Computed values

neutral Zn atom interacting with a neutral Kr atom in vacuum, lowest electronic state found, relative to the separated-atom limit; scalar-relativistic CCSD(T) (remark: not checked against measurements); interaction potential at an internuclear distance of 0.35 Å: 4742.5 eV; interaction potential at an internuclear distance of 0.4 Å: 3300.5 eV; interaction potential at an internuclear distance of 0.45 Å: 2375.0 eV; interaction potential at an internuclear distance of 0.5 Å: 1730.5 eV; interaction potential at an internuclear distance of 0.6 Å: 979.6 eV; interaction potential at an internuclear distance of 0.7 Å: 558.7 eV
gaseous MoOBr2⁺, doublet, cation of: dibromooxomolybdenum; ωB97X-D3(BJ); zero point energy (ZPE): 0.145 eV
CH3CCH on the Sc/Si-terminated ScSi(010) surface (c < a < b setting); rev-vdW-DF2; adsorption-induced change in zero-point energy: 0.03 eV; q_Bader(ads): -2.10 e; work function shift on adsorption at 1 adsorbate per 1.16 nm²: 0.10 eV; maximum harmonic vibrational wavenumber of the adsorbate: 2946 1/cm
the gas-phase protolysis TaF5 + HCOOH → Ta(HCOO)F4 + HF; transition-state theory with Eckart tunneling on PBE0-D3(BJ)//ωB97X-D3(BJ) (remark: the same calculation in ωB97M-V missed its lab check on rates; overstated, as the saddle lies below the reactants); base-10 logarithm of the limiting high-pressure rate constant k∞ in cm³ molecule⁻¹ s⁻¹ at 100 °C: -14.8; base-10 logarithm of the limiting high-pressure rate constant k∞ in cm³ molecule⁻¹ s⁻¹ at 200 °C: -14.8; base-10 logarithm of the limiting high-pressure rate constant k∞ in cm³ molecule⁻¹ s⁻¹ at 300 °C: -14.7; base-10 logarithm of the limiting high-pressure rate constant k∞ in cm³ molecule⁻¹ s⁻¹ at 400 °C: -14.6
initially bare wurtzite ZnO(10-10) slab with 1.5 adsorbed HF per nm², 1.34 nm² supercell; r2SCAN+rVV10; energy of the slab's highest occupied electronic state, with the vacuum level at zero: -6.52 eV; LUMO energy of the slab with respect to the vacuum level: -5.21 eV
the gas-phase reaction Nb(OtBu)5 + NH3 → Nb(NH2)(OtBu)4 + tBuOH; PBE0-D3(BJ) (remark: not checked against measurements; the saddle lies below the separated products; the barrier from the reactants' complex may be much higher); enthalpy of activation at 298 K (one step, relative to separated reactants): 13.5 kJ/mol; ΔS^‡ of the elementary step at 298 K and 1 bar, vs. separated reactants: -174 J/(mol K)
Ti replacing Ni at the coincidence interface of NiAl(110) with O-terminated α-quartz SiO2(0001), A = 1.74 nm² per solute, coincidence lattice of 15:8 surface meshes, azimuthal rotation 30°, SiO2 strained by 2.9% and 0.8%; PBEsol (remark: not checked against measurements; an idealized interface, with no sites tried inside the SiO2; the partner has distorted); solute segregation energy to the energetically preferred site from a substitutional site in bulk NiAl (negative if bound): -2.84 eV
an O vacancy holding one H in amorphous InGaZnO4 (cooled at 270 K/ps), charge +1, with H bonded to Ga at 1.58 Å, and 2.78 Å from the nearest O; r2SCAN (remark: a learned potential made the glass; this method's wavenumbers just missed their lab check); frequency of the highest harmonic H mode: 1825 1/cm; net atomic charge of H from Bader analysis: -0.42 e
gaseous LaCl2(AsH3), name: (arsine)dichlorolanthanum; ωB97M-V//ωB97X-D3(BJ) (remark: not checked against measurements); adiabatic ionization energy: 5.25 eV
second transition state in the aqueous cleavage of the Sn-O bond of Sn(OH)3-OSn(OH)2CH3 (a cluster model of a tin-oxo resist) by HF2⁻, 3 further explicit waters, etchant at 1 mol/L, a path on which the metal first binds the new group; at this point: Sn-O breaks; B3LYP-D4/C-PCM; Sn-O bond distance (bond to the leaving group): 2.937 Å; modulus of the imaginary frequency ωi: 90 1/cm
MoSF2⁺ + F + 2e⁻ channel in electron ionization of gaseous MoSF3; B2GP-PLYP-D3(BJ)//ωB97X-D3(BJ) (remark: not checked against measurements; spin-contaminated); thermodynamic threshold (T = 0 K): 13.73 eV
3C-SiC, P atom occupying a Si lattice site (P(Si)), energetically preferred configuration in each charge state; HSE06 (remark: not checked against measurements); formation energy relative to the unstrained crystal at -1.5% hydrostatic volume strain, charge +1, Fermi energy at the valence band edge: -58 meV; formation energy relative to the unstrained crystal at +1.5% hydrostatic volume strain, charge +1, Fermi energy at the valence band edge: 57 meV; formation enthalpy change of the defect in charge state +1 with -2% equibiaxial strain in the (001) plane, Fermi energy at the valence-band edge: -13 meV; formation enthalpy change of the defect in charge state +1 with +2% equibiaxial strain in the (001) plane, Fermi energy at the valence-band edge: 253 meV; formation energy relative to the unstrained crystal at -1% strain under [110] uniaxial stress, charge +1, Fermi energy at the valence band edge: 43 meV; formation energy relative to the unstrained crystal at +1% strain under [110] uniaxial stress, charge +1, Fermi energy at the valence band edge: 67 meV